First-principles data

r2SCAN with a full core hole run on amorphous InGaZnO_x (In/Ga/Zn molar ratio 3/2/1), O atom (neighbours Ga at 1.90 Å (which has 5 O), Zn at 1.93 Å (4 O), Zn at 1.97 Å (5 O), In at 2.64 Å (5 O); 2.66 Å from the defect) at an O vacancy (charge +2; the missing O was bonded to 2 In, 1 Ga and 1 Zn; nearest metals In at 2.4 Å, In at 2.5 Å, Ga at 2.6 Å, Zn at 2.9 Å and Zn at 3.0 Å) (remark: such values missed their lab check; a learned potential made the glass) finished: O K-edge onset energy relative to that of the same atom in the defect-free cell = -0.49 eV, O K-edge XANES centroid shift (same atom, with defect minus without) = -0.06 eV